DFT results

Li2ThI6 (P-31c) by r2SCAN+rVV10 => V/N 37 Å^3/atom
HfZr2Rh2CuAl3 (Amm2) by r2SCAN => R(450 nm) 56 %, R(550 nm) 58 %, R(633 nm) 57 %, R(650 nm) 58 %
triclinic CsCdCo2Cl8 (P-1) by r2SCAN+U+rVV10 => average Bader volume of Cs 36.0 Å^3, average Bader volume of Cd 15.8 Å^3, average Bader volume of Co 12.1 Å^3, average Bader volume of Cl 29.7 Å^3
rhombohedral Y8Si3PS4 (R-3m) by r2SCAN => elastic stiffness C11 145 GPa, elastic stiffness C12 41.4 GPa, elastic stiffness C13 50.4 GPa, elastic stiffness C33 136 GPa, elastic stiffness C44 67.6 GPa, elastic stiffness C14 -14.5 GPa
monoclinic CaB2N2H10 (C2) by r2SCAN+rVV10 => Vzz(Ca) -5.20 ×10²¹ V/m², ηQ(Ca) 0.09, magnitude of e²qQ/h at the Ca site 5.13 MHz, highest-frequency Ca NQR line 1.10 MHz, Vzz(B) -0.27 ×10²¹ V/m², ηQ(B) 0.39
YSb3 (Pmm2) by r2SCAN+rVV10 => Y 4d orbital occupancy per atom 1.9, centre of gravity of the occupied Y 4d states with respect to the Fermi energy -2.76 eV, Sb 5s orbital occupancy per atom 1.7, centre of gravity of the occupied Sb 5s states with respect to the Fermi energy -9.26 eV, Sb 5p orbital occupancy per atom 3.4, centre of gravity of the occupied Sb 5p states with respect to the Fermi energy -2.78 eV
Ti3MnCo2 (P4/mmm) by r2SCAN => bulk modulus B 169 GPa
orthorhombic K2As2P (Fmmm) by r2SCAN+rVV10 => elastic stiffness C44 11.8 GPa, elastic stiffness C55 5.8 GPa, elastic stiffness C66 14.1 GPa
γ-Nb4N3 (I4/mmm) by r2SCAN => imaginary part of the interband dielectric function at 0.5 eV 24, imaginary part of the interband dielectric function at 0.75 eV 34, imaginary part of the interband dielectric function at 1 eV 28, imaginary part of the interband dielectric function at 1.25 eV 32, imaginary part of the interband dielectric function at 1.5 eV 40, imaginary part of the interband dielectric function at 2 eV 28
orthorhombic MgFe2B6 (Immm) by r2SCAN => bulk modulus B 207 GPa
FeSn3(PO4)6 (R3) by r2SCAN+U => magnitude of the spin contribution to the iron magnetic moment in the presence of SOC 4.05 μ_B, spin contribution to the total magnetic moment with SOC 8.00 μB per formula unit
tetragonal Mn2Rh5CuB2 (P4/mbm) by r2SCAN => magnitude of e²qQ/h at the Cu site 2.13 MHz, highest-frequency Cu NQR line 1.07 MHz, Vzz(B) 0.47 ×10²¹ V/m², ηQ(B) 0.28, magnitude of e²qQ/h at the B site 0.466 MHz, highest-frequency B NQR line 0.236 MHz